[an optimally tuned hybrid (PBE-based, with a spin-orbit correction)] ZrSeS2 (#11): calculated Eg^dir − Eg (optimally tuned hybrid) = 0.07 eV
[DFT-r2SCAN] Rh6NbZr (#194): shear elastic modulus = 129 GPa, Young modulus = 330 GPa
[DFT-r2SCAN] Ni6SiB2 (#71): bulk modulus = 243 GPa
[DFT-r2SCAN] NbLa3Si6O18 (#1): ΔEf = -3.2 eV per atom